Computed values

formula & functional & remark & adsorption energy relative to the free atom (negative = bound) [eV] \\
\hline
Ta/Cu(111) (single adatom, 1.5% biaxial tensile strain) & RPBE & the same calculation in r2SCAN+rVV10 missed its lab check on metal adatoms & -3.345 \\
single manganese adatom on a bare MgO(100) surface & GGA-PBEsol & the same calculation in r2SCAN+rVV10 missed its lab check on metal adatoms & -1.054 \\
F monomer on W(100) & r²SCAN+rVV10 & not checked against measurements; the program warned about an electronic state; the slab's magnetism may be an artefact & -5.611 \\
isolated zirconium adatom on Ru(0001) at full hydrogen coverage of the fcc hollows & rev-vdW-DF2 & the same calculation in r2SCAN+rVV10 missed its lab check on metal adatoms & -6.359 \\
Ag/wurtzite ZnO(10-10) (single adatom, bare surface) & HSE06+D3(BJ)//r²SCAN+rVV10 & the same calculation in r2SCAN+rVV10 missed its lab check on metal adatoms & -1.129 \\
single Ga adatom on a MoS$_{2}$ monolayer & HSE06+D3(BJ)//r²SCAN+rVV10 & the same calculation in r2SCAN+rVV10 missed its lab check on metal adatoms; D3's coefficients switch near this geometry & -1.555 \\
single aluminum adatom on a bare GaAs(110) surface & rev-vdW-DF2 & the same calculation in r2SCAN+rVV10 missed its lab check on metal adatoms & -2.161 \\
isolated Cu adatom on Al(111) whose top layer contains Mn at a fraction of 1/4 & r²SCAN+rVV10 & this method missed its lab check on metal adatoms; the adatom is metastable, as it's lower once it enters or rearranges the surface; the adatom is partly embedded, or the surface buckles under it; the added element's arrangement is assumed & -2.882 \\
Na monomer on Zn(0001) & r²SCAN+rVV10 & this method missed its lab check on metal adatoms & -1.205 \\
isolated Pt adatom on monolayer WS$_{2}$ under 1.5% biaxial tensile strain & r²SCAN+rVV10 & this method missed its lab check on metal adatoms & -2.901 \\
P monomer on Ir(100) & RPBE & not checked against measurements & -5.922 \\
a single Ag adatom on graphene under 3% of biaxial tension & rev-vdW-DF2 & the same calculation in r2SCAN+rVV10 missed its lab check on metal adatoms & -0.184 \\
single Sn adatom on a WSe$_{2}$ monolayer & GGA-PBEsol & the same calculation in r2SCAN+rVV10 missed its lab check on metal adatoms & -0.989 \\
a single In adatom on Pt(111) & RPBE & the same calculation in r2SCAN+rVV10 missed its lab check on metal adatoms & -3.261 \\
a single P adatom on monolayer h-BN & r²SCAN+rVV10 & not checked against measurements; functionals disagree on its spin & -0.134 \\
single Pd adatom on 4H-SiC(0001), with one H on each top Si atom & HSE06+D3(BJ)//r²SCAN+rVV10 & the same calculation in r2SCAN+rVV10 missed its lab check on metal adatoms & -2.430 \\
single Si adatom on a MoSe$_{2}$ monolayer & r²SCAN+rVV10 & not checked against measurements; functionals disagree on its spin & -1.348 \\
a single Ta adatom on monolayer 1T-ZrS2 & r²SCAN+rVV10 & this method missed its lab check on metal adatoms & -5.803 \\
Mg adatom on clean anatase-TiO$_{2}$(101), single-adatom limit & r²SCAN+rVV10 & this method missed its lab check on metal adatoms; the adatom is metastable, as it's lower once it enters or rearranges the surface; it lies within the top layers, so is no ordinary adatom & -3.194 \\
a single W adatom on bare CoSi2(111), ending in a Si-Co-Si trilayer & RPBE & the same calculation in r2SCAN+rVV10 missed its lab check on metal adatoms & -6.869 \\
adsorbed Ir monomer on ML 1T-PtSe$_{2}$ & rev-vdW-DF2 & the same calculation in r2SCAN+rVV10 missed its lab check on metal adatoms; a lower site was missed; the adatom is metastable, as it's lower once it enters or rearranges the surface & -3.939 \\
a single Sn adatom on TiN(111), with a full layer of NH in the places of the next N & r²SCAN+rVV10 & this method missed its lab check on metal adatoms; an idealized termination & -2.464 \\